First-principles data

pristine rhodium (111) substrate, I atom (bonded to 3 Rh of the surface; one of 2 alike) of reacted SiH2I2 (split into SiH (on Rh), H (on Rh) and 2 × I (on Rh)), adsorption density 1.01 nm⁻² / r2SCAN on r2SCAN+rVV10 geometries (remark: other products may be lower) / ground-state QTAIM charge of I: -0.07 e / QTAIM charge of I in the presence of the core hole, including the hole's charge: 0.11 e / adsorbate Bader electron gain in the core-hole state (overstates charge transfer): 0.87
dissociative electron ionisation of an isolated AlH(OSiH$_{3}$) molecule into AlH⁺, neutral SiH$_{3}$O and 2 outgoing electrons / CCSD(T)//ωB97X-D3(BJ) (remark: not checked against measurements) / thermodynamic threshold energy at 0 K: 12.64 eV
an O vacancy in amorphous In-Ga-Zn oxide (In:Ga:Zn = 1:2:1), 171-atom sample no. 5, Fermi level at the conduction band minimum, against ½O2 / HISS (remark: a learned potential made the glass; not checked against measurements; corrected for the glass's own relaxation) / min. E$_{f}$ over sites (charge state +2): 3.81 eV / min. E$_{f}$ over sites (charge state 0): 2.60 eV
hydroxylated α-cristobalite SiO$_{2}$(101) (single silanols, 4.9 OH/nm²), surface O atom (bonded to H and Si, and to Nb of the adsorbate; donating an H bond to O; level with the adsorbate-free surface's top heavy atom) beside intact adsorbed NbF5, adsorption density 0.61 nm⁻² / r2SCAN+rVV10 / internuclear distance of the oxygen-hydrogen bond: 0.98 angstrom / internuclear distance of the oxygen-silicon bond: 1.67 angstrom / d(O–Nb_ads): 2.25 angstrom / length of the hydrogen bond donated to oxygen, measured between H and the acceptor: 2.14 angstrom
the gas-phase reaction TiCl4 + C6H5OH → Ti(OC6H5)Cl3 + HCl, second reactant: a molecular model of a phenolic hydroxyl; surface modeled: an oxidised carbon mask, or a resist / transition-state theory with Eckart tunneling on r2SCAN-D4//ωB97X-D3(BJ) (remark: not checked against measurements) / decadic logarithm of the reaction rate constant in cm³ per molecule per second at 100 °C in the high-pressure limit: -17.9 / decadic logarithm of the reaction rate constant in cm³ per molecule per second at 200 °C in the high-pressure limit: -17.2 / decadic logarithm of the reaction rate constant in cm³ per molecule per second at 300 °C in the high-pressure limit: -16.8 / decadic logarithm of the reaction rate constant in cm³ per molecule per second at 400 °C in the high-pressure limit: -16.5
amorphous InGaZnO4 (cooled at 270 K/ps), Zn atom (bonded to 4 O at 1.92 to 2.09 Å), defect-free, quenched sample 2 / HSE06 on r2SCAN geometries (remark: such values missed their lab check; a learned potential made the glass; the sign means little, as η is near 1) / C_Q(⁶⁷Zn): -24.1 MHz
4H-carborundum, V$_{\mathrm{Si}}$-F$_{\mathrm{C}}$ pair, 4H polytype, charge 0, spin 1/2, on the hexagonal site of C and the quasi-cubic site of Si, about C1 symmetry, nucleus: C with 4 Si at 1.87 to 1.90 Å, 2.93 Å from the atom with the most spin / r2SCAN on HSE06 geometries / net spin within the atom's Voronoi cell: 0.029 electrons
H-terminated Si(110) (one H per top-layer Si atom), Mo atom (in Cl2HMoO2; bonded to 2 O, H and 2 Cl) of reacted MoO2Cl2 (turned into Cl2HMoO2 (with H from the slab, on Si)), adsorption density 0.80 nm⁻² / r2SCAN ΔSCF on r2SCAN+rVV10 geometries (remark: not checked against measurements; other products may be lower; less sure, as electrons probably drifted into a level that the hole pulls down; less sure for a transition metal in a compound) / Mo 3d5/2 CLS (reference: Mo bonded to 2 O and 2 Cl in MoO$_{2}$Cl$_{2}$ gas): -3.95 eV / electronic relaxation component of the Mo 3d5/2 core-electron binding energy (CEBE) shift from Mo coordinated by 2 O and 2 Cl in gas-phase MoO$_{2}$Cl$_{2}$: -3.31 eV
the aqueous cleavage of the Ge-O bond of Ge(OH)F2-OGe(OH)3 (a cluster model of GeO2) by acid hydrolysis with H3O⁺, 3 further explicit waters, etchant at 1 mol/L, an alternative to the lowest path found, associative path / r2SCAN-D4/SMD//B3LYP-D4 (remark: this method missed its lab check; probably too high, as the hydronium must stay beside the bond) / activation free energy at 25 °C (largest rise from the reactants or any earlier minimum): 48.9 kJ mol⁻¹
a-Al$_{2}$O$_{3}$/a-Si$_{3}$N$_{4}$ interface with a nearby nitrogen vacancy, a-Si$_{3}$N$_{4}$ side, 0.2 Å from interface 2, local coordination 2 Al + 2 Si / DFT-HSE06 (remark: one site in one model) / integrated spin density in charge state 0: 1 Bohr magnetons / shortest Si-Al distance across the vacancy in charge state 0: 2.43 angstrom / maximum Hirshfeld spin moment on a single atom (Si), charge state 0: 0.29 Bohr magnetons
initially clean Mo(110) with 4.8 H atoms added per nm², recoil ejection of H from the surface, single trajectory, topmost H bonded to 3 Mo atoms of the slab and given 3.246 eV of kinetic energy along the outward normal, 0.84 nm² supercell, T = 0 K / r2SCAN molecular dynamics / instantaneous E$_{k}$ of H in the surface-normal direction at 2.22 fs: 2.74 eV / instantaneous E$_{k}$ of H in the surface-normal direction at 4.79 fs: 1.73 eV / instantaneous E$_{k}$ of H in the surface-normal direction at 7.56 fs: 0.93 eV / instantaneous E$_{k}$ of H in the surface-normal direction at 12.47 fs: 0.39 eV / instantaneous E$_{k}$ of H in the surface-normal direction at 19.79 fs: 0.19 eV
tungsten in place of an titanium atom in amorphous TiSi, averaged over sites / RPBE on r2SCAN geometries (remark: not checked against measurements; a learned potential made the glass; some hops differ from the host atom's; sites were chosen for an easy hop of the host's atom) / binding energy of the solute–V_Ti pair at neighbouring sites (positive = bound): -0.07 eV / ΔQ relative to Ti self-diffusion (ΔE$_{m}$ − E$_{b}$, vacancy mechanism, E$_{b}$ > 0 for attraction): 0.45 eV